D022 TaGa3 (biaxially strained by -1% in the (001) plane) was studied in PET-OMAD-S (machine-learned potential), where its lowest optical-branch frequency at the BZ center (negative for an imaginary mode) equals 92.21 cm-1.

Within DFT (PBE), magnesium zinc oxide (MgZn3O4) [No. 8] (biaxially strained by +1.5% in the (001) plane) is found to have a maximum distance from O to its first-shell neighbors of 2.028 Å and a lattice strain Δd/d0 of the (001) planes of -1.656 %.

2H-VSe2 [No. 194] was studied in DFT-LDA (remark: doubtful: it includes the strain energy of another functional's geometry), where its formation energy equals -0.72 eV atom⁻¹.

Within DFT (PBE), an isolated sheet of Ta2Se3S is found to have a density of states N(E) averaged over approximately EF ± 0.2 eV of 0.711 states/eV per atom.

Within DFT-LDA, PbSnSSe [R3m] (-1.6% biaxial strain in the (0001) plane) is found to have a theoretical electronic band gap of 0.00 eV.

I2O5 [No. 14] was studied in vdW-DF-C09, where its hole effective mass (harmonic mean over directions) equals 4.195 m_0.

Within MACE-MPA-0 (machine-learned potential), GdSeS [No. 129] is found to have a lowest optical-branch frequency at the BZ center (negative for an imaginary mode) of 64.41 cm-1.

Within vdW-DF-cx, Ge2SiC [No. 8] (+1.5% uniaxial strain parallel to [001]) is found to have a density of states N(E) averaged over approximately EF ± 0.2 eV of 0.069 states/eV per atom.

Within PBE+U, sodium manganese aluminum fluoride (NaMnAlF6) [No. 150] is found to have a lattice constant a of 8.927 Å and a c of 4.889 Å.

Within DFT (PBE), TiVGe2Si2 [No. 22] ([100] axis strained by +1.6%, remaining dimensions unchanged) is found to have a mean nearest-neighbor separation of 2.566 Å, a shortest Si–neighbor distance in the first coordination shell of 2.562 Å and a maximum distance from Si to its first-shell neighbors of 2.847 Å.

Within DFT-LDA, Bi2Sb4Se2Te7 [C2/m] (+2.4% uniaxial strain along [010]) is found to have a strain energy Es of 2.966 meV per atom and an axial stress under uniaxial loading (tensile positive) of 1.282 GPa.

Within DFT (PBE), WC-type NbN (biaxially strained by -2.4% in the (0001) plane) is found to have a lattice strain Δd/d0 of the (0001) planes of 0.900 %.

Within PET-OMat-S+D3(BJ) (machine-learned potential), potassium copper chromium oxide (K3CuCr2O8) [No. 164] (remark: without LO-TO splitting) is found to have an ω_max(Γ) of 953 cm-1.

Within MACE-MPA-0 (machine-learned potential), CdCo5O6 [P3m1] (at 8 GPa) is found to have a volume per atom of 12.4 A^3/atom.

Li2GaPTe [No. 123] was studied in PET-OMat-S (machine-learned potential) (remark: without LO-TO splitting), where its ω_max(Γ) equals 404 cm-1.

Within r²SCAN+D3(BJ), an isolated sheet of bismuth sulfide (Bi2S3) is found to have an EA of 4.26 eV.

Within B3PW91, In2PAs [P-4m2] (-2% biaxial strain in the (100) plane) is found to have a theoretical Eg (direct) of 1.277 eV.

Within DFT (PBEsol), a sheet of BePS3 is found to have a lattice constant a of 5.661 Å, a mean nearest-neighbor separation of 2.102 Å and a distance between the outermost atomic planes of 2.960 Å.

SnSiGe2O8 [No. 2] (biaxially strained by +1% in the (001) plane) was studied in r2SCAN meta-GGA, where its hole effective mass (harmonic mean over directions) equals 1.375 m_0, its strain energy Es equals 2.354 meV per atom and its mean in-plane normal stress in the tension-positive convention equals 4.286 GPa.

Within DFT (PBEsol), magnesium zinc oxide (Mg5ZnO6) [No. 157] is found to have a static dielectric constant of 6.4.

Within r²SCAN+rVV10, strontium niobium tin oxide (Sr2NbSnO6) [No. 123] (external pressure of 12 GPa) is found to have an electronic density of states at the Fermi level N(EF) of 0.332 states/eV per atom.

Within DFT (PBE), NbP [I41md] (-2% biaxial strain in the (001) plane) is found to have a lattice strain Δd/d0 of the (001) planes of 2.052 %.

Within MEAM (force field), beta-NiAl (biaxially strained by -0.5% in the (001) plane) is found to have a strain energy Es of 0.328 meV per atom and a mean in-plane normal stress in the tension-positive convention of -0.935 GPa.

Within DFT-LDA, CuIn2GeO6 [No. 187] (biaxially strained by +1.5% in the (11-20) plane) is found to have a magnetic moment per atom of 0.10 μ_B/atom.